formula; case; theory; remark; Rh-C distance in the transition state (breaking bond) [Å]; C-O distance in the transition state (forming bond) [Å]; magnitude of the transition state's imaginary frequency (rigid slab) [cm-1]; net Bader charge on the adsorbate in the transition state [e]; zero-point correction to the forward barrier [eV]
reaction of adsorbed RhCl(CO)2 with adsorbed O to give adsorbed RhCl(CO) and adsorbed CO2 on Rh(111) pre-covered with 6.0 O atoms per nm²; 1.01 nm² cell; rev-vdW-DF2; "the layer rearranges into a higher form than its reference, and a lower one may exist; the barrier may be too low, as DFT didn't follow the whole path"; 2.09; 1.71; 365; -0.68; -0.06